[HSE06 on r2SCAN geometries] amorphous indium gallium zinc oxide with an atomic ratio of In:Ga:Zn = 1:4:1, O vacancy holding one H (charge 0; as H on metal; the missing O was bonded to 1 In, 1 Ga and 1 Zn; nearest metals In at 1.9 Å, Ga at 1.9 Å, Zn at 2.3 Å, Ga at 3.5 Å and Ga at 3.7 Å) (remark: not checked against measurements; a learned potential made the glass; it may ionize in a larger cell; this form is never the stable one in HSE06): rms EPR linewidth ΔB_rms (whole pattern, In, Ga and H hyperfine structure) = 668.0 mT, second-moment width √M_2 of the full In, Ga and H ESR hyperfine envelope omitting the nucleus with the largest share of M_2 = 94.0 mT, PR_spin (fraction of cell, ≈170 atoms) = 0.040